Simulation summary

[Co(C<sub>7</sub>H<sub>4</sub>O<sub>3</sub>)(H<sub>2</sub>O)<sub>4</sub>]⁰(aq), octahedral, quartet, ligand bound by 1 carboxyl O and 1 phenolic O; ligand, in any protonation state: salicylate
functional: ωB97M-V/SMD//B3LYP-D4 with no outer waters
Co charge in Knizia's intrinsic atomic orbital scheme: 1.40 e
intrinsic atomic orbital charge on the salicylate ligand: -1.70 e
average H2O ligand charge (IAO): 0.08 e
IAO partial charge of the most positively charged hydrogen atom: 0.431 e
spin population on Co: 2.77

[Co(H<sub>2</sub>PO<sub>4</sub>)<sub>3</sub>(H<sub>2</sub>O)<sub>3</sub>]⁻ in aqueous solution, octahedral, quartet, ligand bound by 3 phosphoryl O, protonated at phosphoryl O ×6; ligand, in any protonation state: phosphate
functional: ωB97M-V/SMD//B3LYP-D4 with no outer waters
Co charge in Knizia's intrinsic atomic orbital scheme: 1.42 e
average IAO charge per H<sub>2</sub>PO<sub>4</sub> ligand: -0.85 e
average H2O ligand charge (IAO): 0.04 e
IAO partial charge of the most positively charged hydrogen atom: 0.441 e
spin population on Co: 2.80

[Co(C<sub>3</sub>H<sub>2</sub>O<sub>4</sub>)<sub>2</sub>(H<sub>2</sub>O)<sub>2</sub>]⁻ in aqueous solution, octahedral, singlet, ligand bound by 4 carboxyl O; ligand, in any protonation state: malonate
functional: ωB97M-V/SMD//B3LYP-D4 with no outer waters
Co charge in Knizia's intrinsic atomic orbital scheme: 1.46 e
mean intrinsic atomic orbital charge per malonate ligand: -1.40 e
average H2O ligand charge (IAO): 0.17 e
IAO partial charge of the most positively charged hydrogen atom: 0.442 e

[Co(C<sub>3</sub>H<sub>4</sub>N<sub>2</sub>)<sub>2</sub>(H<sub>2</sub>O)<sub>4</sub>]³⁺ dissolved in water, octahedral, singlet, ligand bound by 2 ring N, protonated at ring N ×2; ligand, in any protonation state: imidazole
functional: ωB97M-V/SMD//B3LYP-D4 with no outer waters
Co charge in Knizia's intrinsic atomic orbital scheme: 1.43 e
mean intrinsic atomic orbital charge per imidazole ligand: 0.36 e
average H2O ligand charge (IAO): 0.21 e
IAO partial charge of the most positively charged hydrogen atom: 0.455 e